When N_i in alpha-Al2O3 (charge +2, spin 1/2, about C1 symmetry, nucleus: Al with 6 O at 1.81 to 2.03 Å, 2.55 Å from the atom with the most spin) is calculated with PBEsol on HSE06 geometries (remark: a lower, rearranged state exists), the e²qQ/h of ²⁷Al is 4.01 MHz and the net unpaired spin inside the atomic Voronoi polyhedron is 0.009 electrons.
When P_N in wurtzite AlN (No. 186) (charge +1, spin 1/2, about C3v symmetry, nucleus: Al with 4 N at 1.86 to 1.92 Å, 4.79 Å from the atom with the most spin, mean of 3 alike) is calculated with HSE (remark: the sign means little, as η is near 1), the e²qQ/h of ²⁷Al is 5.39 MHz and the asymmetry of the EFG tensor is 0.98.